DFT results

We ran r²SCAN on the (10-1) surface of BaMo3O10 (P21/c) (ending in 2 O over O, Mo, MoO, O, half a plane of O, Ba, O, Mo, 2 O, O, 2 O, O and Mo, pattern: 1 of 2 that end so, from the bulk band edges) and found that its conduction band minimum below the vacuum level is 5.96 eV.
We ran HSE06 on the (10-10) surface of BaGe4O9 (P321) (ending in O over GeO, from the bulk band edges) and found that its conduction band minimum below the vacuum level is 4.06 eV.
When thulium orthotantalate (0 1 0) (P2/c, no. 13) (terminated by 2 O over Tm, from the bulk band edges) is calculated with HSE06 (remark: 4f levels left out), the conduction band minimum below the vacuum level is 3.12 eV.
When Fe2GeO5 (0 1 1) (P-1, no. 2) (terminated by O over O and Fe, from the bulk band edges) is calculated with HSE06, the conduction band minimum below the vacuum level is 5.29 eV.
We ran r2SCAN+rVV10 on ordered W0.25Mo0.75SeS (0001) (P3m1, no. 156) (terminated by S over W, S and Se, from the bulk band edges) and found that its conduction band minimum below the vacuum level is 4.68 eV.
We ran HSE06 on Bi3LuO6 (21-34) (R-3, no. 148) (terminated by O over O and Bi2O, from the bulk band edges) and found that its conduction band minimum below the vacuum level is 1.69 eV.
When defect chalcopyrite Al2HgS4 (1 0 0) (terminated by half a plane of S over half a plane of S and HgAl2, from the bulk band edges) is calculated with r²SCAN, the conduction band minimum below the vacuum level is 5.00 eV.
We ran HSE06 on BBN (1 1 0) (I4/mmm, no. 139) (terminated by half a plane of O over BaBi2Nb2O3, from the bulk band edges) and found that its conduction band minimum below the vacuum level is 4.35 eV.
We ran HSE06 on double perovskite RuCoY2O6 (0 1 0) (terminated by half a plane of O over half a plane of O and Y, from the bulk band edges) and found that its conduction band minimum below the vacuum level is 4.31 eV.
When Ta2NiMg2O8 (1 0 0) (C2/c, no. 15) (terminated by Mg over O, from the bulk band edges) is calculated with HSE06, the conduction band minimum below the vacuum level is 1.63 eV.
We ran HSE06 on the (111) surface of Cu3TaTe4 (P-43m) (ending in Ta over Te, from the bulk band edges) and found that its conduction band minimum below the vacuum level is 2.45 eV.
We ran HSE06 on VAgRb2S4 (0 0 1) (Fddd, no. 70) (terminated by Rb over 2 S, from the bulk band edges) and found that its conduction band minimum below the vacuum level is 2.63 eV.
When the (001) surface of Be2Sn2As3P (C2) (ending in Sn over As, from the bulk band edges) is calculated with r²SCAN, the conduction band minimum below the vacuum level is 4.01 eV.
We ran HSE06 on V4MgO8 (0 0 1) (C2, no. 5) (terminated by V2O2 over O, from the bulk band edges) and found that its conduction band minimum below the vacuum level is 3.24 eV.
We ran r2SCAN+U on Ni2La2O5 (0 1 1) (C2/c, no. 15) (terminated by O over 2 O, from the bulk band edges) and found that its conduction band minimum below the vacuum level is 2.78 eV.
We ran HSE06 on C26H36Cd2N2S6 (0 1 0) (P-1, no. 2) (terminated by 2 H over H, from the bulk band edges) and found that its conduction band minimum below the vacuum level is 1.13 eV.
When the (110) surface of Nb2Pd3S8 (Pbam) (ending in Pd over S, S and Nb, from the bulk band edges) is calculated with r²SCAN, the conduction band minimum below the vacuum level is 4.90 eV.
When AlGeTe3 (10-11) (P-31m, no. 162) (terminated by Te over Ge, from the bulk band edges) is calculated with HSE06, the conduction band minimum below the vacuum level is 4.12 eV.
When β-VSr2O4 (1 0 0) (terminated by O over SrO, from the bulk band edges) is calculated with HSE06 (remark: The ionisation energy lies outside the usual range, so it may be wrong), the conduction band minimum below the vacuum level is 1.49 eV.
When the (010) surface of Ni(N2H5)2(SO4)2 (P-1) (ending in H over O, from the bulk band edges) is calculated with HSE06, the conduction band minimum below the vacuum level is 1.80 eV.
We ran r²SCAN on ZrMg2O4 (1 0 0) (C2/m, no. 12) (terminated by O over Mg, from the bulk band edges) and found that its conduction band minimum below the vacuum level is 2.03 eV.
When ordered Mg0.5Hg0.5Se (10-10) (P3m1, no. 156) (terminated by MgSe over HgSe, from the bulk band edges) is calculated with HSE06, the conduction band minimum below the vacuum level is 4.84 eV.
We ran HSE06 on Ba2CaH6P4O16 (0 1 0) (P2_1/c, no. 14) (terminated by H over O, O, PO and H, from the bulk band edges) and found that its conduction band minimum below the vacuum level is 0.77 eV.
Experimentally, PbSe (Fm-3m) has an electron affinity of 4.2 eV. We ran r2SCAN+rVV10 on rock-salt lead monoselenide (2 1 0) (Fm-3m, no. 225) (terminated by PbSe over PbSe, from the bulk band edges) and found that its conduction band minimum below the vacuum level is 3.95 eV.
We ran HSE06 on Pt2SrS4 (0 1 0) (P2_1/m, no. 11) (terminated by half a plane of PtS2 over SrPtS2, from the bulk band edges) and found that its conduction band minimum below the vacuum level is 4.43 eV.
We ran r²SCAN on a (1 1 0)-oriented surface of thoreaulite (Ta2SnO6) (terminated by half a plane of O over Ta, 2 O, Sn, O, O and O, from the bulk band edges) and found that its conduction band minimum below the vacuum level is 3.35 eV.
When La10S19 (1 0 0) (P4_2/n, no. 86) (terminated by S over La2S2, from the bulk band edges) is calculated with r²SCAN, the conduction band minimum below the vacuum level is 3.52 eV.
When ordered PbZr0.4Ti0.6O3 (1 0 0) (Pmm2, no. 25) (terminated by Pb5O5 over Zr2Ti3O10, from the bulk band edges) is calculated with HSE06, the conduction band minimum below the vacuum level is 1.96 eV.
When the (101) surface of MgGa2SnAs4 (I-42m) (ending in half a plane of Mg over As, from the bulk band edges) is calculated with HSE06, the conduction band minimum below the vacuum level is 3.80 eV.
We ran HSE06 on CsAlN4H8 (1 0 0) (P4/n, no. 85) (terminated by H over NH, from the bulk band edges) and found that its conduction band minimum below the vacuum level is 0.02 eV.
When NbRb2F6 (0001) (P-3m1, no. 164) (terminated by Rb over 3 F, from the bulk band edges) is calculated with HSE06, the conduction band minimum below the vacuum level is 1.60 eV.
We ran r²SCAN on the (102) surface of SrZnO2 (Pnma) (ending in O over ZnO, Zn and O, from the bulk band edges) and found that its conduction band minimum below the vacuum level is 2.81 eV.